Calculated properties

According to r²SCAN, α-Sr₂VO₄ [I4/mmm] ((100) biaxial strain, ε_∥ = -1.5%, ε_⊥ = 0) has a mean nearest-neighbor separation of 2.072 Å, a distance from strontium to the closest atom in its first coordination shell of 2.442 Å and a distance from strontium to the furthest atom in its first coordination sphere of 2.670 Å.